Relaxed structures from a DFT study of Hf on Ir's site at the 1/2⟨110⟩ 60° dislocation in Ir (Fm-3m)

They can include metastable forms and reference structures, such as a clean host or a free molecule. Learned potentials proposed many of the starting structures, and made any amorphous part.

The defect in the dipole's cell (HfIr629), relaxed in PBEsol with the first 429 atoms held:
630
Lattice="41.2196 0 -0.6772 1.2199 26.5685 0.7014 0 0 8.1259" pbc="T T T"
Ir 29.19 1.041 -0.292
Ir 24.336 1.26 -0.314
Ir 26.027 3.374 -0.24
Ir 27.737 5.492 -0.171
Ir 22.82 5.698 -0.175
Ir 24.94 7.872 -0.109
Ir 20.484 8.04 -0.073
Ir 26.536 10.019 -0.053
Ir 41.806 18.627 -0.056
Ir 16.011 7.983 0.024
Ir 21.998 10.23 -0.01
Ir 28.119 12.183 -0.007
Ir 23.564 12.403 0.025
Ir 29.71 14.351 0.036
Ir 17.475 10.246 0.074
Ir 19.005 12.484 0.07
Ir 25.146 14.57 0.064
Ir 15.953 14.682 0.139
Ir 20.551 14.695 0.09
Ir 31.289 16.51 0.081
Ir 26.728 16.74 0.107
Ir 22.118 16.889 0.12
Ir 37.31 18.581 0.092
Ir 32.864 18.65 0.14
Ir 12.946 10.178 0.213
Ir 14.444 12.432 0.158
Ir 11.351 14.57 0.23
Ir 28.342 18.902 0.157
Ir 23.715 19.074 0.159
Ir 35.217 20.875 0.216
Ir 30.177 21.048 0.21
Ir 25.382 21.24 0.206
Ir 11.497 7.925 0.259
Ir 9.859 12.287 0.304
Ir 40.238 20.882 0.269
Ir 36.831 23.016 0.337
Ir 31.897 23.159 0.285
Ir 27.056 23.379 0.269
Ir 28.732 25.497 0.338
Ir 23.893 25.694 0.313
Ir 8.376 9.992 0.387
Ir 6.76 14.384 0.36
Ir 3.665 16.476 0.445
Ir 33.594 25.281 0.363
Ir 41.779 23.073 0.463
Ir 7.292 1.122 0.678
Ir 8.803 3.365 0.669
Ir 10.305 5.602 0.677
Ir 12.145 1.304 0.775
Ir 17.028 1.386 0.948
Ir 13.699 3.519 0.879
Ir 21.9 1.357 1.022
Ir 18.641 3.585 1.041
Ir 26.766 1.15 1.052
Ir 28.447 3.265 1.122
Ir 23.597 3.489 1.104
Ir 15.245 5.711 1.092
Ir 25.317 5.599 1.183
Ir 20.22 5.746 1.175
Ir 27.206 7.746 1.238
Ir 18.258 8.008 1.315
Ir 22.705 7.995 1.259
Ir 24.265 10.141 1.319
Ir 3.972 20.985 1.343
Ir 19.733 10.259 1.379
Ir 25.842 12.299 1.363
Ir 21.284 12.469 1.398
Ir 27.432 14.466 1.405
Ir 22.851 14.649 1.43
Ir 39.549 18.618 1.397
Ir 5.482 23.209 1.39
Ir 6.988 25.452 1.382
Ir 13.752 7.978 1.495
Ir 15.216 10.219 1.49
Ir 16.726 12.467 1.462
Ir 13.652 14.636 1.533
Ir 18.251 14.704 1.465
Ir 29.015 16.632 1.451
Ir 24.428 16.827 1.468
Ir 15.171 16.891 1.512
Ir 19.802 16.921 1.481
Ir 35.088 18.574 1.476
Ir 30.62 18.785 1.506
Ir 12.038 19.034 1.535
Ir 26.037 19 1.513
Ir 16.707 19.131 1.51
Ir 21.382 19.122 1.511
Ir 8.789 21.141 1.481
Ir 13.537 21.285 1.504
Ir 18.272 21.353 1.531
Ir 10.291 23.387 1.456
Ir 15.081 23.522 1.514
Ir 11.82 25.629 1.454
Ir 12.154 12.372 1.579
Ir 9.054 14.484 1.645
Ir 10.546 16.768 1.584
Ir 7.398 18.868 1.626
Ir 32.638 20.94 1.566
Ir 37.769 20.859 1.583
Ir 27.77 21.151 1.564
Ir 23.007 21.306 1.554
Ir 29.471 23.274 1.63
Ir 24.653 23.467 1.613
Ir 19.867 23.557 1.579
Ir 16.652 25.742 1.564
Ir 21.483 25.749 1.647
Ir 9.222 7.81 1.74
Ir 10.664 10.097 1.656
Ir 7.565 12.187 1.735
Ir 5.95 16.577 1.71
Ir 39.316 23.04 1.737
Ir 34.341 23.053 1.656
Ir 31.159 25.386 1.703
Ir 26.309 25.604 1.682
Ir 2.84 18.652 1.851
Ir 9.719 1.218 2.072
Ir 11.224 3.461 2.081
Ir 14.583 1.353 2.225
Ir 19.468 1.397 2.347
Ir 16.165 3.555 2.34
Ir 12.782 5.647 2.277
Ir 29.19 1.041 2.416
Ir 24.336 1.26 2.395
Ir 21.138 3.581 2.435
Ir 1.477 20.935 2.418
Ir 26.027 3.374 2.469
Ir 27.737 5.492 2.538
Ir 17.706 5.741 2.507
Ir 22.82 5.698 2.534
Ir 24.94 7.872 2.6
Ir 20.484 8.04 2.636
Ir 16.011 7.983 2.732
Ir 26.536 10.019 2.656
Ir 21.998 10.23 2.698
Ir 28.119 12.183 2.702
Ir 23.564 12.403 2.733
Ir 29.71 14.351 2.745
Ir 41.806 18.627 2.653
Ir 3.046 23.114 2.665
Ir 17.475 10.246 2.783
Ir 19.005 12.484 2.778
Ir 25.146 14.57 2.772
Ir 15.953 14.682 2.848
Ir 20.551 14.695 2.799
Ir 31.289 16.51 2.79
Ir 26.728 16.74 2.816
Ir 17.486 16.921 2.847
Ir 22.118 16.889 2.828
Ir 37.31 18.581 2.8
Ir 32.864 18.65 2.849
Ir 6.395 21.055 2.807
Ir 11.166 21.22 2.848
Ir 7.888 23.301 2.78
Ir 12.688 23.464 2.837
Ir 9.407 25.544 2.772
Ir 12.946 10.178 2.922
Ir 14.444 12.432 2.867
Ir 11.351 14.57 2.938
Ir 12.857 16.839 2.896
Ir 28.342 18.902 2.866
Ir 9.711 18.96 2.923
Ir 14.371 19.093 2.871
Ir 19.045 19.142 2.863
Ir 23.715 19.074 2.867
Ir 35.217 20.875 2.925
Ir 30.177 21.048 2.919
Ir 25.382 21.24 2.915
Ir 15.905 21.333 2.87
Ir 20.639 21.343 2.898
Ir 17.475 23.554 2.904
Ir 14.233 25.7 2.857
Ir 11.497 7.925 2.968
Ir 9.859 12.287 3.013
Ir 8.244 16.68 2.993
Ir 40.238 20.882 2.977
Ir 36.831 23.016 3.045
Ir 31.897 23.159 2.993
Ir 27.056 23.379 2.977
Ir 22.258 23.529 2.953
Ir 28.732 25.497 3.046
Ir 23.893 25.694 3.022
Ir 19.07 25.762 2.969
Ir 8.376 9.992 3.096
Ir 6.76 14.384 3.069
Ir 5.106 18.754 3.079
Ir 33.594 25.281 3.072
Ir 3.665 16.476 3.154
Ir 41.779 23.073 3.171
Ir 7.292 1.122 3.386
Ir 8.803 3.365 3.377
Ir 10.305 5.602 3.386
Ir 12.145 1.304 3.484
Ir 13.699 3.519 3.587
Ir 17.028 1.386 3.657
Ir 21.9 1.357 3.731
Ir 18.641 3.585 3.749
Ir 26.766 1.15 3.761
Ir 28.447 3.265 3.831
Ir 23.597 3.489 3.813
Ir 15.245 5.711 3.801
Ir 25.317 5.599 3.892
Ir 20.22 5.746 3.883
Ir 27.206 7.746 3.947
Ir 18.258 8.008 4.023
Ir 22.705 7.995 3.968
Ir 24.265 10.141 4.028
Ir 19.733 10.259 4.088
Ir 25.842 12.299 4.071
Ir 21.284 12.469 4.106
Ir 27.432 14.466 4.114
Ir 22.851 14.649 4.139
Ir 39.549 18.618 4.106
Ir 3.972 20.985 4.051
Ir 5.482 23.209 4.098
Ir 6.988 25.452 4.091
Ir 13.752 7.978 4.203
Ir 15.216 10.219 4.199
Ir 16.726 12.467 4.17
Ir 13.652 14.636 4.241
Ir 18.251 14.704 4.174
Ir 29.015 16.632 4.16
Ir 24.428 16.827 4.177
Ir 15.171 16.891 4.221
Ir 19.802 16.921 4.19
Ir 35.088 18.574 4.184
Ir 30.62 18.785 4.215
Ir 12.038 19.034 4.244
Ir 26.037 19 4.222
Ir 16.707 19.132 4.218
Ir 21.382 19.122 4.219
Ir 8.789 21.141 4.19
Ir 13.537 21.285 4.213
Ir 18.272 21.353 4.239
Ir 10.291 23.387 4.164
Ir 15.081 23.522 4.222
Ir 11.82 25.629 4.163
Ir 12.154 12.372 4.288
Ir 10.546 16.768 4.292
Ir 7.398 18.868 4.335
Ir 32.638 20.94 4.275
Ir 37.769 20.859 4.292
Ir 27.77 21.151 4.273
Ir 23.007 21.306 4.263
Ir 29.471 23.274 4.339
Ir 24.653 23.467 4.322
Ir 19.867 23.557 4.287
Ir 16.652 25.742 4.273
Ir 9.222 7.81 4.449
Ir 10.664 10.097 4.365
Ir 7.565 12.187 4.444
Ir 9.054 14.484 4.353
Ir 5.95 16.577 4.419
Ir 39.316 23.04 4.446
Ir 34.341 23.053 4.365
Ir 31.159 25.386 4.411
Ir 26.309 25.604 4.39
Ir 21.483 25.749 4.355
Ir 2.84 18.652 4.56
Ir 9.719 1.218 4.78
Ir 11.224 3.461 4.79
Ir 14.583 1.353 4.933
Ir 16.165 3.555 5.048
Ir 12.782 5.647 4.985
Ir 29.19 1.041 5.125
Ir 24.336 1.26 5.103
Ir 19.468 1.397 5.056
Ir 21.138 3.581 5.144
Ir 1.477 20.935 5.127
Ir 26.027 3.374 5.178
Ir 27.737 5.492 5.246
Ir 17.706 5.741 5.216
Ir 22.82 5.698 5.243
Ir 24.94 7.872 5.308
Ir 20.484 8.04 5.344
Ir 16.011 7.983 5.441
Ir 26.536 10.019 5.365
Ir 21.998 10.23 5.407
Ir 28.119 12.183 5.411
Ir 23.564 12.403 5.442
Ir 41.806 18.627 5.361
Ir 3.046 23.114 5.374
Ir 17.475 10.246 5.492
Ir 19.005 12.484 5.487
Ir 29.71 14.351 5.454
Ir 25.146 14.57 5.481
Ir 20.551 14.695 5.508
Ir 31.289 16.51 5.499
Ir 26.728 16.74 5.525
Ir 22.118 16.889 5.537
Ir 37.31 18.581 5.509
Ir 6.395 21.055 5.516
Ir 7.888 23.301 5.489
Ir 12.688 23.464 5.546
Ir 9.407 25.544 5.481
Ir 12.946 10.178 5.63
Ir 14.444 12.432 5.576
Ir 11.351 14.57 5.647
Ir 15.953 14.682 5.556
Ir 12.857 16.839 5.605
Ir 17.486 16.921 5.556
Ir 32.864 18.65 5.557
Ir 28.342 18.902 5.574
Ir 9.711 18.96 5.631
Ir 14.371 19.093 5.58
Ir 19.045 19.142 5.572
Ir 23.715 19.074 5.576
Ir 35.217 20.875 5.634
Ir 30.177 21.048 5.628
Ir 11.166 21.22 5.557
Ir 25.382 21.24 5.623
Ir 15.905 21.333 5.579
Ir 20.639 21.343 5.607
Ir 17.475 23.554 5.613
Ir 14.233 25.7 5.565
Ir 11.497 7.925 5.676
Ir 9.859 12.287 5.722
Ir 8.244 16.68 5.702
Ir 40.238 20.882 5.686
Ir 31.897 23.159 5.702
Ir 27.056 23.379 5.686
Ir 22.258 23.529 5.662
Ir 23.893 25.694 5.73
Ir 19.07 25.762 5.678
Ir 8.376 9.992 5.804
Ir 6.76 14.384 5.778
Ir 5.106 18.754 5.788
Ir 36.831 23.016 5.754
Ir 33.594 25.281 5.78
Ir 28.732 25.497 5.755
Ir 3.665 16.476 5.862
Ir 41.779 23.073 5.88
Ir 7.292 1.122 6.095
Ir 8.803 3.365 6.086
Ir 10.305 5.602 6.094
Ir 12.145 1.304 6.192
Ir 13.699 3.519 6.296
Ir 17.028 1.386 6.366
Ir 21.9 1.357 6.439
Ir 26.766 1.15 6.47
Ir 28.447 3.265 6.539
Ir 23.597 3.489 6.521
Ir 18.641 3.585 6.458
Ir 15.245 5.711 6.509
Ir 25.317 5.599 6.6
Ir 20.22 5.746 6.592
Ir 27.206 7.746 6.655
Ir 18.258 8.008 6.732
Ir 22.705 7.995 6.677
Ir 24.265 10.141 6.737
Ir 19.733 10.259 6.796
Ir 25.842 12.299 6.78
Ir 21.284 12.469 6.815
Ir 27.432 14.466 6.823
Ir 22.851 14.649 6.848
Ir 39.549 18.618 6.814
Ir 3.972 20.985 6.76
Ir 5.482 23.209 6.807
Ir 6.988 25.452 6.799
Ir 13.752 7.978 6.912
Ir 15.216 10.219 6.908
Ir 16.726 12.467 6.879
Ir 18.251 14.704 6.882
Ir 29.015 16.632 6.869
Ir 24.428 16.827 6.886
Ir 15.171 16.891 6.929
Ir 19.802 16.921 6.899
Ir 35.088 18.574 6.893
Ir 30.62 18.785 6.923
Ir 26.037 19 6.931
Ir 16.707 19.132 6.927
Ir 21.382 19.122 6.928
Ir 8.789 21.141 6.899
Ir 13.537 21.285 6.922
Ir 18.272 21.353 6.948
Ir 10.291 23.387 6.873
Ir 15.081 23.522 6.931
Ir 11.82 25.629 6.871
Ir 12.154 12.372 6.997
Ir 13.652 14.636 6.95
Ir 10.546 16.768 7.001
Ir 7.398 18.868 7.043
Ir 12.038 19.034 6.952
Ir 32.638 20.94 6.983
Ir 37.769 20.859 7.001
Ir 27.77 21.151 6.981
Ir 23.007 21.306 6.971
Ir 29.471 23.274 7.048
Ir 24.653 23.467 7.03
Ir 19.867 23.557 6.996
Ir 16.652 25.742 6.982
Ir 10.664 10.097 7.074
Ir 9.054 14.484 7.062
Ir 5.95 16.577 7.128
Ir 34.341 23.053 7.074
Ir 31.159 25.386 7.12
Ir 26.309 25.604 7.099
Ir 21.483 25.749 7.064
Ir 9.222 7.81 7.158
Ir 7.565 12.187 7.153
Ir 39.316 23.04 7.155
Ir 2.84 18.652 7.269
Ir 9.719 1.218 7.489
Ir 11.224 3.461 7.498
Ir 14.583 1.353 7.642
Ir 12.782 5.647 7.694
Ir 19.468 1.397 7.765
Ir 16.165 3.555 7.757
Ir 1.477 20.935 7.836
Ir 21.138 3.581 7.852
Ir 17.706 5.741 7.925
Ir 3.046 23.114 8.083
Ir 6.395 21.055 8.225
Ir 7.888 23.301 8.198
Ir 9.407 25.544 8.19
Ir 12.857 16.839 8.313
Ir 17.486 16.921 8.265
Ir 9.711 18.96 8.34
Ir 14.371 19.093 8.289
Ir 19.045 19.142 8.28
Ir 11.166 21.22 8.266
Ir 15.905 21.333 8.287
Ir 20.639 21.343 8.316
Ir 12.688 23.464 8.254
Ir 17.475 23.554 8.321
Ir 14.233 25.7 8.274
Ir 8.244 16.68 8.411
Ir 22.258 23.529 8.371
Ir 19.07 25.762 8.387
Ir 5.106 18.754 8.497
Ir 34.018 0.872 -0.262
Ir 38.848 0.853 -0.192
Ir 35.618 3.03 -0.197
Ir 30.852 3.169 -0.224
Ir 32.51 5.322 -0.163
Ir 40.431 3.061 -0.131
Ir 37.228 5.229 -0.143
Ir 34.141 7.499 -0.118
Hf 38.82 7.462 -0.114
Ir 29.498 7.64 -0.119
Ir 35.737 9.691 -0.085
Ir 40.381 9.723 -0.11
Ir 31.112 9.81 -0.072
Ir 37.29 11.907 -0.062
Ir 38.824 14.131 -0.053
Ir 40.341 16.379 -0.073
Ir 32.691 11.984 -0.032
Ir 34.264 14.158 0.004
Ir 35.822 16.356 0.029
Ir 5.271 12.092 0.448
Ir 38.461 25.212 0.425
Ir 2.28 7.549 0.544
Ir 6.925 7.705 0.469
Ir 3.774 9.811 0.504
Ir 2.172 14.211 0.518
Ir 2.465 0.948 0.604
Ir 3.999 3.189 0.607
Ir 0.759 5.303 0.564
Ir 5.508 5.435 0.587
Ir 0.685 11.979 0.553
Ir 36.431 0.841 1.12
Ir 31.605 0.94 1.074
Ir 33.245 3.095 1.145
Ir 38.035 3.043 1.188
Ir 39.624 5.236 1.237
Ir 34.876 5.272 1.2
Ir 30.129 5.396 1.185
Ir 36.457 7.469 1.248
Ir 41.185 7.497 1.243
Ir 31.81 7.557 1.233
Ir 33.42 9.736 1.276
Ir 38.043 9.706 1.269
Ir 28.817 9.905 1.289
Ir 34.992 11.924 1.309
Ir 39.59 11.916 1.267
Ir 30.4 12.074 1.334
Ir 36.543 14.131 1.334
Ir 41.103 14.165 1.258
Ir 38.083 16.355 1.339
Ir 2.132 25.274 1.272
Ir 31.985 14.24 1.376
Ir 33.557 16.404 1.414
Ir 36.024 25.216 1.742
Ir 6.081 9.895 1.807
Ir 4.467 14.289 1.794
Ir 40.906 25.239 1.843
Ir 0.052 0.877 1.903
Ir 1.603 3.118 1.934
Ir 3.133 5.362 1.928
Ir 4.611 7.619 1.869
Ir 1.465 9.748 1.896
Ir 2.976 12.012 1.862
Ir 1.387 16.413 1.887
Ir 4.876 1.03 1.997
Ir 6.4 3.274 1.99
Ir 7.894 5.521 1.959
Ir 34.019 0.872 2.447
Ir 38.846 0.848 2.516
Ir 35.643 3.056 2.513
Ir 30.851 3.168 2.485
Ir 32.504 5.319 2.545
Ir 40.444 3.039 2.591
Ir 37.252 5.259 2.563
Ir 34.117 7.501 2.604
Ir 38.822 7.468 2.586
Ir 29.5 7.641 2.591
Ir 35.733 9.694 2.628
Ir 40.363 9.694 2.595
Ir 31.11 9.811 2.635
Ir 40.341 16.38 2.635
Ir 37.282 11.931 2.66
Ir 32.69 11.985 2.675
Ir 38.825 14.137 2.656
Ir 34.263 14.16 2.712
Ir 35.822 16.354 2.739
Ir 4.559 25.355 2.693
Ir 38.461 25.211 3.134
Ir 6.923 7.704 3.179
Ir 3.778 9.815 3.212
Ir 5.272 12.093 3.157
Ir 2.172 14.212 3.226
Ir 2.467 0.946 3.312
Ir 4 3.188 3.315
Ir 0.763 5.3 3.276
Ir 5.511 5.435 3.294
Ir 2.304 7.549 3.264
Ir 0.671 11.951 3.26
Ir 36.431 0.845 3.827
Ir 31.607 0.942 3.783
Ir 38.036 3.048 3.895
Ir 33.25 3.096 3.852
Ir 34.88 5.276 3.908
Ir 39.617 5.26 3.937
Ir 30.124 5.396 3.894
Ir 36.481 7.47 3.947
Ir 41.161 7.494 3.945
Ir 31.815 7.558 3.944
Ir 33.415 9.743 3.985
Ir 38.048 9.684 3.968
Ir 28.817 9.906 3.998
Ir 34.984 11.927 4.019
Ir 39.589 11.912 3.974
Ir 30.4 12.075 4.043
Ir 36.544 14.126 4.044
Ir 41.104 14.161 3.964
Ir 38.083 16.359 4.048
Ir 2.133 25.275 3.982
Ir 31.985 14.24 4.084
Ir 33.556 16.405 4.123
Ir 6.083 9.895 4.516
Ir 4.466 14.288 4.503
Ir 36.026 25.217 4.451
Ir 0.051 0.883 4.614
Ir 1.611 3.115 4.643
Ir 3.138 5.356 4.637
Ir 4.606 7.618 4.58
Ir 1.461 9.745 4.604
Ir 2.973 12.012 4.569
Ir 1.386 16.411 4.596
Ir 40.909 25.236 4.552
Ir 4.877 1.031 4.706
Ir 6.401 3.273 4.699
Ir 7.894 5.52 4.668
Ir 38.845 0.848 5.225
Ir 34.019 0.872 5.154
Ir 35.643 3.056 5.225
Ir 30.851 3.168 5.193
Ir 40.442 3.039 5.275
Ir 32.503 5.319 5.254
Ir 37.251 5.259 5.279
Ir 34.118 7.499 5.289
Ir 38.821 7.467 5.311
Ir 29.5 7.64 5.296
Ir 35.733 9.694 5.328
Ir 40.363 9.694 5.311
Ir 31.11 9.811 5.346
Ir 37.284 11.931 5.346
Ir 40.342 16.38 5.343
Ir 32.69 11.984 5.387
Ir 38.825 14.139 5.365
Ir 34.263 14.16 5.422
Ir 35.823 16.354 5.444
Ir 4.561 25.355 5.402
Ir 38.461 25.211 5.842
Ir 2.304 7.549 5.949
Ir 6.924 7.704 5.884
Ir 3.778 9.815 5.921
Ir 5.272 12.092 5.865
Ir 2.173 14.212 5.934
Ir 2.467 0.946 6.022
Ir 3.999 3.189 6.026
Ir 0.763 5.3 5.977
Ir 5.511 5.434 6.005
Ir 0.67 11.952 5.972
Ir 36.431 0.841 6.534
Ir 31.605 0.941 6.491
Ir 38.034 3.043 6.604
Ir 33.245 3.095 6.558
Ir 39.624 5.235 6.636
Ir 34.876 5.273 6.616
Ir 30.128 5.396 6.603
Ir 36.457 7.467 6.647
Ir 41.184 7.496 6.644
Ir 31.81 7.558 6.655
Ir 33.42 9.737 6.694
Ir 38.044 9.706 6.671
Ir 28.817 9.905 6.707
Ir 34.992 11.925 6.727
Ir 39.59 11.916 6.683
Ir 41.104 14.166 6.671
Ir 2.131 25.275 6.687
Ir 30.4 12.074 6.752
Ir 36.543 14.131 6.755
Ir 31.986 14.24 6.793
Ir 33.557 16.405 6.832
Ir 38.083 16.356 6.757
Ir 6.081 9.895 7.224
Ir 4.467 14.289 7.212
Ir 36.024 25.216 7.16
Ir 0.053 0.878 7.325
Ir 3.132 5.362 7.346
Ir 4.611 7.619 7.291
Ir 1.465 9.748 7.312
Ir 2.975 12.013 7.276
Ir 1.387 16.413 7.304
Ir 40.907 25.239 7.261
Ir 4.876 1.031 7.414
Ir 1.603 3.117 7.351
Ir 6.4 3.274 7.408
Ir 7.894 5.521 7.377
Ir 4.559 25.355 8.111
